First-principles data

Crystal  Symmetry  Functional  L* value  CIELAB a*  b* value  Colour coordinate C* (CIELAB)
LaCo3Ga2  P6/mmm  r²SCAN  79  -1  6  6
V2CS  R-3m  r²SCAN  76  -1  7  7
GaInCuZr  Pmmm  r²SCAN  76  -2  -2  3
La3CaAs4  Pm-3m  r²SCAN+rVV10  58  0.00  -2  2
Ga4AuSr2Ge3  P-4m2  r²SCAN  82  2  4  4
Sc2Co3Si4  Cmce  r²SCAN  74  1  3  3
Hg2K6O  Fm-3m  r²SCAN  78  -5  56  56
Cu3Te2  P2_1/m  r²SCAN  62  -3  -8  9
Ga5AgTi4  P4/mmm  r²SCAN  75  2  1  2
Pt2LaP2  I4/mmm  r²SCAN  74  0.00  1  1
Pd5Mg2P  Pbam  r²SCAN  81  -1  2  2
Ru4Ba7O15Br2  R-3m  r²SCAN  45  -5  -6  7
SnCaSr2N  P4/mmm  r²SCAN+rVV10  54  9  -7  12
SnRhCa  P4/nmm  r²SCAN  74  3  2  4
Ir2HoSi2  P4/nmm  r²SCAN  76  2  4  5
MgZn2In  P4/mmm  r²SCAN  95  -1  1  2
In2Hf5C3  R-3m  r²SCAN  75  0.00  2  2
RhCu2Se4  P2/m  r²SCAN  72  -4  -3  5
NiTlAtO6  P312  r²SCAN+U  53  0.00  -2  2
Pt3Ho  Pm-3m  r²SCAN  79  -5  -9  10
Fr3ZnF6  Fm-3m  r²SCAN  25  -13  0.00  13
Al3Zr3Si2  P-62m  r²SCAN  78  2  3  4
In2AgSr  Cmcm  r²SCAN  81  0.00  0.00  1
Mg5Ag2Ga2  C2/m  r²SCAN  88  -2  -3  3